Simulation summary

compound	case	theory	remark	result
amorphous indium gallium oxide with an atomic In:Ga ratio of 1:2	O atom (of a hydroxyl; neighbours In at 2.16 Å (which has 6 O), In at 2.20 Å (5 O), Ga at 2.26 Å (6 O); H at 0.989 Å; 0.99 Å from the defect) at interstitial H (charge +1; as a hydroxyl; nearest metals Ga at 2.3 Å, In at 2.5 Å, In at 2.5 Å, Ga at 2.7 Å and Ga at 2.9 Å)	r²SCAN	such values missed their lab check; a learned potential made the glass	electric quadrupole coupling constant C_Q of the O-17 nucleus -5.16 MHz; EFG asymmetry parameter η 0.82
amorphous phase of In-Ga-Zn-O with 1:2:1 cation stoichiometry	O atom (bonded to 3 Ga; 3.39 Å from the defect) at interstitial H (charge -1; as H on metal; nearest metals In at 1.8 Å, In at 2.6 Å, In at 3.2 Å, In at 3.4 Å and Ga at 3.4 Å)	LAK on r2SCAN geometries	such values missed their lab check; a learned potential made the glass; usually not the lowest form at this charge	electric quadrupole coupling constant C_Q of the O-17 nucleus 5.52 MHz
amorphous phase of In-Ga-Zn-O with 5:1:3 cation stoichiometry	O atom (of a hydroxyl; neighbours In at 2.24 Å (which has 6 O), In at 2.31 Å (5 O), In at 2.33 Å (6 O); H at 0.982 Å; 0.98 Å from the defect) at interstitial H (charge -1; as a hydroxyl; nearest metals In at 2.4 Å, In at 2.6 Å, In at 2.6 Å, Ga at 2.7 Å and In at 3.0 Å)	HSE06 on r2SCAN geometries	such values missed their lab check; a learned potential made the glass; the structure isn't a minimum in HSE06; it may ionize in a larger cell; metals trap two of the electrons, and in HSE06 such forms are almost never as stable as charge +1	electric quadrupole coupling constant C_Q of the O-17 nucleus -4.93 MHz; EFG asymmetry parameter η 0.42
amorphous phase of In-Ga-Zn-O with 1:3:2 cation stoichiometry	O atom (bonded to 2 Ga and 2 Zn at 1.87 to 2.11 Å), no defects, quench #5	r2SCAN with semicore states	such values missed their lab check; a learned potential made the glass	electric quadrupole coupling constant C_Q of the O-17 nucleus -2.75 MHz
amorphous indium gallium oxide with an atomic In:Ga ratio of 1:1	O atom (bonded to 1 In and 2 Ga; 3.12 Å from the defect) at an O vacancy (charge 0; the missing O was bonded to 2 In and 1 Ga; nearest metals Ga at 1.5 Å, In at 1.7 Å, In at 2.7 Å, Ga at 3.1 Å and Ga at 3.2 Å)	LAK on r2SCAN geometries	such values missed their lab check; a learned potential made the glass	electric quadrupole coupling constant C_Q of the O-17 nucleus 4.35 MHz
amorphous phase of In-Ga-Zn-O with 1:4:1 cation stoichiometry	O atom (bonded to 2 In and 2 Ga; 3.42 Å from the defect) at an O vacancy (charge 0; the missing O was bonded to 1 In and 2 Ga; nearest metals Ga at 1.6 Å, Ga at 1.7 Å, In at 2.0 Å, Ga at 3.0 Å and Ga at 3.3 Å)	LAK on r2SCAN geometries	such values missed their lab check; a learned potential made the glass; the sign means little, as η is near 1	electric quadrupole coupling constant C_Q of the O-17 nucleus -2.23 MHz
amorphous phase of In-Ga-Zn-O with 3:1:2 cation stoichiometry	O atom (bonded to 1 In, 1 Ga and 2 Zn; 3.45 Å from the defect) at interstitial H (charge +1; as a hydroxyl; nearest metals Zn at 2.5 Å, In at 2.7 Å, Ga at 2.8 Å, Ga at 3.0 Å and In at 3.1 Å)	HSE06 on r2SCAN geometries	such values missed their lab check; a learned potential made the glass; the structure isn't a minimum in HSE06	electric quadrupole coupling constant C_Q of the O-17 nucleus -3.62 MHz
amorphous gallium zinc oxide with an atomic Ga:Zn ratio of 2:1	O atom (bonded to 3 Ga and 1 Zn; 2.74 Å from the defect) at interstitial H (charge +1; as a hydroxyl; nearest metals Zn at 2.2 Å, Zn at 2.4 Å, Zn at 2.5 Å, Ga at 2.7 Å and Zn at 2.9 Å)	HSE06 on r2SCAN geometries	such values missed their lab check; a learned potential made the glass	electric quadrupole coupling constant C_Q of the O-17 nucleus -1.99 MHz
amorphous phase of In-Ga-Zn-O with 3:2:1 cation stoichiometry	O atom (bonded to 4 In; 3.91 Å from the defect) at an O vacancy (charge 0; the missing O was bonded to 2 In and 2 Ga; nearest metals In at 2.1 Å, In at 2.1 Å, Ga at 2.1 Å, Ga at 2.4 Å and In at 3.5 Å)	HSE06 on r2SCAN geometries	such values missed their lab check; a learned potential made the glass	electric quadrupole coupling constant C_Q of the O-17 nucleus 2.05 MHz
amorphous InGaZnO4 (cooled at 3 K/ps)	O atom (bonded to 1 Ga and 2 Zn at 1.80 to 1.98 Å), defect-free, quenched sample 7	HSE06 on r2SCAN geometries	such values missed their lab check; a learned potential made the glass	electric quadrupole coupling constant C_Q of the O-17 nucleus 5.57 MHz
amorphous indium zinc oxide with an atomic In:Zn ratio of 2:1	O atom (bonded to 4 In; 2.48 Å from the defect) at an O vacancy holding one H (charge -1; as H on metal; the missing O was bonded to 3 In; nearest metals In at 2.0 Å, In at 2.0 Å, In at 2.2 Å, In at 3.3 Å and In at 3.8 Å)	r²SCAN	such values missed their lab check; a learned potential made the glass; the structure isn't a minimum in HSE06; it may ionize in a larger cell; metals trap two of the electrons, and in HSE06 such forms are almost never as stable as charge +1; includes a lasting rearrangement of the glass	electric quadrupole coupling constant C_Q of the O-17 nucleus 4.78 MHz; EFG asymmetry parameter η 0.57
Ga2O3 in the amorphous state	O atom (bonded to 3 Ga; 2.59 Å from the defect) at an O vacancy holding two H (charge 0; as two H on metals; the missing O was bonded to 4 Ga; nearest metals Ga at 1.8 Å, Ga at 2.1 Å, Ga at 2.2 Å, Ga at 2.3 Å and Ga at 3.2 Å)	HSE06 on r2SCAN geometries	such values missed their lab check; a learned potential made the glass	electric quadrupole coupling constant C_Q of the O-17 nucleus 4.76 MHz
amorphous In-Zn oxide (In:Zn = 1:3)	O atom (bonded to 2 In and 2 Zn; 3.56 Å from the defect) at an O vacancy (charge 0; the missing O was bonded to 1 In and 3 Zn; nearest metals Zn at 1.7 Å, Zn at 1.8 Å, In at 2.0 Å, Zn at 2.4 Å and In at 3.3 Å)	HSE06 on r2SCAN geometries	such values missed their lab check; a learned potential made the glass	electric quadrupole coupling constant C_Q of the O-17 nucleus -1.22 MHz
amorphous indium zinc oxide with an atomic In:Zn ratio of 1:2	O atom (bonded to 2 In and 2 Zn; 3.30 Å from the defect) at interstitial H (charge -1; as H on metal; nearest metals Zn at 1.6 Å, In at 1.9 Å, Zn at 2.7 Å, Zn at 2.8 Å and Zn at 2.8 Å)	LAK on r2SCAN geometries	such values missed their lab check; a learned potential made the glass; the structure isn't a minimum in HSE06; usually not the lowest form at this charge	electric quadrupole coupling constant C_Q of the O-17 nucleus 2.68 MHz
amorphous phase of In-Ga-Zn-O with 2:2:1 cation stoichiometry	O atom (bonded to 2 In, 1 Ga and 1 Zn at 1.85 to 2.28 Å), no defects, quench #3	LAK on r2SCAN geometries	such values missed their lab check; a learned potential made the glass	electric quadrupole coupling constant C_Q of the O-17 nucleus 2.70 MHz
amorphous indium gallium oxide with an atomic In:Ga ratio of 1:5	O atom (bonded to 1 In and 2 Ga; 2.53 Å from the defect) at an O vacancy (charge 0; the missing O was bonded to 3 Ga; nearest metals Ga at 1.4 Å, Ga at 1.5 Å, Ga at 2.3 Å, Ga at 2.7 Å and Ga at 3.4 Å)	r²SCAN	such values missed their lab check; a learned potential made the glass; includes a lasting rearrangement of the glass	electric quadrupole coupling constant C_Q of the O-17 nucleus 4.21 MHz; EFG asymmetry parameter η 0.82